Computed values

[PBE0-D3(BJ)//ωB97X-D3(BJ)] cleavage of the SiF–NH3 bond in gas-phase SiF(NH3) (remark: not checked against measurements): BDE at 0 K = 0.87 eV
[DFT-HSE06] Pca2₁ Hf0.5Zr0.5O2 with 18.8% Cr on cation sites, compensated by vacancies on 4.69% of O sites, fully relaxed, single Hf13Zr13Cr6O61 SQS: mean static relative permittivity at constant strain = 22.6, static dielectric constant along the long a axis at fixed strain = 19.7, strain-clamped static dielectric constant εbb = 22.3, κ along the polar axis c (static, fixed strain) = 25.9
[DFT (LDA)] Bi-doped, O-deficient anatase TiO2 (2 Bi_Ti + 1 V_O in 12 f.u.), lowest-energy arrangement identified, zero stress, space group P1, ideal anatase setting with a ≤ b, monodomain, clamped (constant-strain) response at 0 K (remark: the same calculation in r2SCAN+rVV10 missed its lab check; the anatase cell is partly reconstructed): smallest eigenvalue of the static dielectric tensor = 20.7, second-largest principal static dielectric constant = 29.6, largest principal static dielectric constant = 31.4
[DFT-r2SCAN] anatase titanium dioxide, fluorine at an interstitial site (remark: this charge state isn't settled): QTAIM charge of the F atom with the defect in the +3 charge state = -0.76 e
[r2SCAN + defect scattering theory] trigonal Ni2Al3 [P-3m1], chlorine at an interstitial site (remark: not checked against measurements; a host atom left its site as it relaxed): Δρ0,avg/c in the dilute limit = 38.5 μΩ cm per at.%, Δρ0,a/c in the dilute limit = 31.3 μΩ cm per at.%, dilute-limit defect resistivity per at.% for current along c = 52.9 μΩ cm per at.%
[DFT-r2SCAN] amorphous InGaZnO_x (In/Ga/Zn molar ratio 1/3/2), O atom (bonded to 2 Ga and 1 Zn; 3.71 Å from the defect) at interstitial H (charge -1; as H on metal; nearest metals Zn at 1.8 Å, In at 1.8 Å, Ga at 2.6 Å, Zn at 2.9 Å and Zn at 3.0 Å) (remark: such values missed their lab check; a learned potential made the glass; usually not the lowest form at this charge): oxygen-17 quadrupolar coupling C_Q = 5.03 MHz, quadrupolar asymmetry = 0.25
[r2SCAN on r2SCAN+rVV10 geometries] a-InGaZnO4 with OH coverage of 6.9 nm⁻², Si atom (in H8NSi3; bonded to 2 H and N, and to O of the surface) of reacted trisilylamine (split into H8NSi3 (on O) and H (on Ga)), coverage 0.86 × 10¹⁴ cm⁻² (remark: one small patch, and a learned potential made the glass; the surface is metastable, as it has a lower form; other products may be lower): Si Bader charge (ground state) = 2.90 e, final-state Bader charge of Si, including the core-hole charge = 2.52 e, ΔN_Bader of the adsorbate (core-hole state minus ground state, overestimates charge transfer) = 0.27
[r2SCAN+rVV10] Pca2₁ Hf0.5Zr0.5O2 with 6.25% Y on cation sites, compensated by vacancies on 1.56% of O sites, (001) film, -3% biaxial strain, Hf15Zr15Y2O63 SQS cell, homogeneous polarization switching via the tetragonal phase (remark: this method missed its lab check; real films switch at far lower fields): intrinsic Ec from the steepest slope of the path (forward) = 10.7 MV/cm, ideal coercive field from the steepest point of the switching energy profile, backward = 8.4 MV/cm
[harmonic transition-state theory on RPBE//rev-vdW-DF2] splitting of SiCl2CH3* into CH3* and SiCl2* on the NiSi2(111) surface with silicon as the outermost layer: log10(kf/s⁻¹) at 200 °C = -7.5, log10(kf/s⁻¹) at 300 °C = -4.0, log10(kf/s⁻¹) at 400 °C = -1.5, log10(k_rev/s⁻¹) at 300 °C, per site at unit coverages = -2.6
[PBE0-D3(BJ)/SMD//B3LYP-D4] aqueous-phase H2O2 oxidation of the Ge-H bond in the GeH(GeH3)2-H cluster model of Ge, concerted oxidation with 3 additional explicit waters, etchant concentration 1 mol L⁻¹ (remark: this method missed its lab check): G(reactant complex) − G(separated reactants) at 25 °C = 27.5 kJ/mol, ΔG‡ vs separated reactants (Ge–O and H–O formation, Ge–H and O–O cleavage, transfer of 4 H, 25 °C) = 123.5 kJ/mol, relative Gibbs energy of the post-reaction complex (25 °C, separated reactants as zero) = -336.5 kJ/mol
[ωB97M-V//ωB97X-D3(BJ)] gaseous SiI(NMe2)3, name: tris(dimethylamino)iodosilane (remark: not checked against measurements; the ion is at best metastable): vertical photodetachment energy of the anion = 1.81 eV
[DFT-PBEsol] polar o-ZrO2 co-doped on the cation sublattice with Y (6.25%) and Ta (6.25%), fully relaxed at zero stress, one Zr28Y2Ta2O64 special quasirandom structure, uniform switching path that exchanges the polar and spacer layers (remark: not checked against measurements): ΔE(reversed − initial), same dopant site occupancy = -1.7 meV per formula unit, spontaneous polarization Ps (half the switched charge along c) = 53.9 μC/cm2
[rev-vdW-DF2] O in place of one W atom 1.5 Å below the W(100) surface, O relaxes off the site (remark: metastable, as a structure with a displaced host atom lies over 1 eV lower): height of O relative to the top atomic plane of the clean surface = 0.72 Å, O displacement from the ideal lattice site = 2.19 Å, nearest-neighbor O–W distance = 2.14 Å, O Bader charge = -1.16 e, largest host-lattice atomic displacement u_max = 0.61 Å
[ωB97M-V] the gas-phase reaction WBr4 + H2 → WHBr3 + HBr (remark: not checked against measurements; oxidative addition wasn't searched): one-step activation enthalpy at 298 K relative to the separated reactants = 114.7 kJ/mol, ΔG^‡ at 298 K, 1 bar for one step, referenced to isolated reactants = 144 kJ/mol, ΔG^‡ at 500 K, 1 bar for one step, referenced to isolated reactants = 165 kJ/mol, ΔG^‡ at 700 K, 1 bar for one step, referenced to isolated reactants = 185 kJ/mol, entropy of the transition state relative to the separated reactants at 298 K and 1 bar, single step = -100 J/(mol K)
[DFT-r2SCAN] P42/nmc tetragonal ZrO2, La on 6.25% of cation sites, compensating O vacancies on 1.56% of O sites, Zr30La2O63 SQS supercell, one configuration, matched to the polar phase's (111) plane at 0% biaxial strain, own lowest-energy orientation (remark: not checked against measurements): shortest axis of the pseudocubic unit cell = 5.137 Å, bpc (apc ≤ bpc ≤ cpc) = 5.142 Å, longest edge of the pseudocubic cell = 5.264 Å
[PBEsol (partly with r2SCAN force constants) + T-matrix and Boltzmann transport] cubic diamond (carbon), nickel at an interstitial site, N_defect = 1E+20 cm-3, zero defect charge (remark: the same calculation in r2SCAN missed its lab check; from a small supercell, whose images affect the defect strongly): phonon thermal conductivity at 300 K with mean free paths limited to 20 nm by boundary scattering = 59.1 W/(m K), phonon thermal conductivity at 300 K with mean free paths limited to 100 nm by boundary scattering = 142 W/(m K), phonon thermal conductivity at 300 K with mean free paths limited to 1000 nm by boundary scattering = 236 W/(m K)